Task: estimate the WC result for Mo₂N₃Nb (space group #71) (remark: doubtful: it includes the strain energy of another functional's geometry).
Answer: E_form -0.54 eV/atom

Q: What does r2SCAN meta-GGA give for ZrTiVSi3 (space group Amm2)?
A: The d_max from Zr to its first coordination shell is 2.874 Å.